Calculated properties

transition-state theory on r²SCAN+rVV10 gives (cyclopentadienyl)tris(dimethylamido)hafnium adsorbed on a full inhibitor layer of trimethoxy(phenyl)silane (bound by SiPh(OMe)3 + H* → SiC8H11O2* + CH4O; 2.5 per nm²) on amorphous HfO₂ with 6.7 OH/nm² (supercell area 1.19 nm², p_gas = 10 Pa) (remark: not checked against measurements; one patch of a glass that a learned potential made; with estimated vibrations) a log₁₀ of the equilibrium fractional surface coverage of the undissociated molecule at 250 °C, reactions excluded of -8.5.

transition-state theory on r²SCAN+rVV10 predicts that MoOCl4 adsorbed on a full inhibitor layer of 3-hexyne (bound by hexyne → C6H9* + ½ H2; 2.8 per nm²) on bare TiN(100) (1.78 nm² cell, gas at 10 Pa) (remark: not checked against measurements; the adsorbed precursor has a lower state, perhaps behind a barrier; the adsorbed precursor is ionized, so this holds only at about one per cell; with estimated vibrations) has a log₁₀ of the equilibrium fractional surface coverage of the undissociated molecule at 400 °C, reactions excluded of 0.0.

transition-state theory on rev-vdW-DF2//r²SCAN+rVV10 predicts that bis(N,N'-diisopropylacetamidinato)manganese adsorbed on a full inhibitor layer of (dimethylamino)trimethylsilane (bound by SiMe3(NMe2) + H* → SiC3H9* + C2H7N; 2.8 per nm²), less one molecule per cell, on amorphous SiO2 with 4.1 OH per nm² (1.45 nm² cell, gas at 10 Pa) (remark: not checked against measurements; crowded by its periodic images; one patch of a glass that a learned potential made; the slab has a lower form; with estimated vibrations) has a log₁₀ of the equilibrium fractional surface coverage of the undissociated molecule at 250 °C, reactions excluded of -9.1.

transition-state theory on rev-vdW-DF2//r²SCAN+rVV10 gives bis(ethylcyclopentadienyl)ruthenium adsorbed on a full inhibitor layer of aniline (bound by aniline → C6H6N* + ½ H2; 4.0 per nm²) on O-precovered Ru(0001) (θ = 0.25 ML, hcp hollows, 2×2 structure) (supercell area 1.76 nm², p_gas = 10 Pa) (remark: not checked against measurements; with estimated vibrations) a log₁₀ of the equilibrium fractional surface coverage of the undissociated molecule at 250 °C, reactions excluded of -9.4.